Relaxed structures from a DFT study of the aqueous cleavage of the Si-Si bond of SiH3-SiH3 (a cluster model of silicon) by water; 4 further explicit waters

They can include metastable forms and fragments. Learned potentials proposed many of the starting structures.

The reactants' complex (16 H, 5 O and 2 Si atoms, singlet), relaxed in B3LYP-D4 in a continuum of water:
23
pbc="F F F"
Si 1.411 -1.86 0.122
Si 2.92 -0.101 -0.249
O -2.341 -0.146 1.901
O -2.698 -1.066 -0.645
O -0.752 0.113 -2.153
O -0.201 1.554 1.923
O -0.041 2.301 -0.687
H 1.945 -2.754 1.185
H 0.091 -1.349 0.561
H 1.23 -2.663 -1.116
H 2.948 0.811 0.926
H 2.547 0.687 -1.451
H 4.291 -0.643 -0.451
H -1.568 0.476 1.934
H -1.173 0.365 -2.989
H -0.073 1.82 0.976
H -2.58 -0.745 0.286
H -1.464 -0.337 -1.631
H -0.274 1.52 -1.253
H 0.615 1.093 2.17
H -3.095 0.371 2.223
H 0.837 2.58 -0.989
H -2.575 -2.026 -0.596

The products' complex (16 H, 5 O and 2 Si atoms, singlet), relaxed in B3LYP-D4 in a continuum of water:
23
pbc="F F F"
Si -1.727 1.22 2.231
Si 1.707 -0.923 1.549
O -1.677 -1.643 -0.483
O 1.41 0.581 -2.641
O 0.503 2.187 -0.657
O -1.197 0.739 0.743
O 0.074 -1.795 -2.57
H -2.583 2.431 2.133
H -0.591 1.52 3.138
H -2.522 0.096 2.776
H 1.427 -1.219 0.125
H 2.93 -1.655 1.966
H 0.57 -1.363 2.393
H -1.535 -0.774 -0.032
H -2.596 -1.619 -0.791
H 1.255 0.949 -3.524
H 0.929 -0.287 -2.632
H 1.278 2.389 -0.111
H 0.847 1.611 -1.391
H -0.551 1.307 0.221
H 1.931 0.531 1.728
H -0.564 -1.765 -1.811
H 0.681 -2.52 -2.359

An intermediate (16 H, 5 O and 2 Si atoms, singlet), relaxed in B3LYP-D4 in a continuum of water:
23
pbc="F F F"
Si 1.524 -2.248 -0.749
Si -2.236 -1.506 0.897
O 1.74 0.641 1.928
O 1.356 2.856 0.429
O -2.31 1.611 -1.098
O 0.245 1.33 -1.282
O 0.683 -0.95 -0.132
H 1.557 -3.352 0.242
H 2.901 -1.786 -1.034
H 0.896 -2.742 -2
H -3.252 -0.448 0.462
H -3.018 -2.727 0.446
H -2.594 -1.53 2.372
H 2.651 0.365 2.113
H 1.413 0.01 1.247
H 1.611 2.131 1.06
H -0.771 1.455 -1.234
H -2.643 0.868 -0.553
H 0.688 2.013 -0.644
H -2.767 1.521 -1.951
H 0.445 0.412 -0.886
H -0.309 -1.169 0.248
H 2.19 3.243 0.119

An intermediate (16 H, 5 O and 2 Si atoms, singlet), relaxed in B3LYP-D4 in a continuum of water:
23
pbc="F F F"
Si -0.217 2.714 0.263
Si 0.949 1.118 1.54
O 0.833 -0.349 -1.993
O 1.018 -3.282 1.003
O -2.182 -0.727 -0.007
O -0.872 1.344 -0.944
O -0.412 -2.292 -0.938
H -1.637 3.064 0.584
H 0.43 3.387 -0.909
H 0.344 3.792 1.272
H 2.397 1.484 1.568
H 0.89 -0.326 1.17
H 0.486 1.204 2.958
H 0.78 -0.31 -2.96
H 0.207 0.371 -1.65
H 1.443 -2.538 1.461
H -2.203 -0.683 0.962
H -1.172 -1.738 -0.495
H -1.73 0.126 -0.313
H 1.752 -3.837 0.692
H -1.415 1.736 -1.646
H 0.157 -1.571 -1.424
H 0.157 -2.686 -0.195
